Calculated properties

Compound, Space group, Functional, Result
MgZnS2, Pmn21, r2SCAN+rVV10, lattice thermal conductivity along a at 300 K by the Boltzmann equation in r2SCAN 17.45 W/(m K); lattice thermal conductivity along b at 300 K by the Boltzmann equation in r2SCAN 12.55 W/(m K); lattice thermal conductivity along c at 300 K by the Boltzmann equation in r2SCAN 14.89 W/(m K); free path beyond which half of the heat is carried at 300 K by the Boltzmann equation in r2SCAN 126.9 nm; mean lattice thermal conductivity with one isotope of each element at 300 K by the Boltzmann equation in r2SCAN 15.55 W/(m K); share of the heat-carrying phonons' scattering that is by four-phonon collisions at 300 K by the Boltzmann equation in r2SCAN 9.0 %
hexagonal indium(II) sulfide (InS), P63/mmc, optB86b-vdW, net magnetic moment 0.0 μB per atom
tetragonal ZrMgN2, I41/amd, r2SCAN, volume 11 Å³ per atom
Cu2HgSiTeS3, Cm, r2SCANh, volume 21 Å³ per atom
hexagonal barium gallate (BaGa2O4), P63, "r2SCANh, of the electrons alone, at long wavelengths", birefringence 0.024; refractive index 1.766
hexagonal aluminium monosulfide (AlS), P63/mmc, "AMSET without the carriers' screening of phonons (r2SCAN's bands fitted to HSE06's, with spin-orbit coupling)", share of polar phonons in the pure crystal's scattering of electrons at 600 K 89 %; ratio of the best axis's peak power factor with electrons at 600 K by AMSET to the worst axis's at that doping 1.3; peak power factor with electrons at 600 K by AMSET along the best axis 17.2 μW/(cm K²); conductivity with 10¹⁹ electrons per cm³ at 600 K by AMSET 39 S/cm; mobility with 10¹⁹ electrons per cm³ at 600 K by AMSET 24 cm²/(V s)
trigonal ZnMg2O3, P-3m1, Slack's formula on r2SCAN+rVV10's elastic constants, lattice thermal conductivity at 300 K by Slack's formula 33.2 W/(m K)
orthorhombic CdSc2N, Cmcm, r2SCAN, "spin polarisation of the current, negative for the minority spin 0.00 %; lowest plasma frequency of any direction 1.33 eV; highest plasma frequency of any direction 3.86 eV; resistivity times mean free path 22.1 10⁻¹⁶ Ω m²; resistivity times mean free path, along the best axis 11.2 10⁻¹⁶ Ω m²; resistivity times mean free path, along the worst axis 90.3 10⁻¹⁶ Ω m²"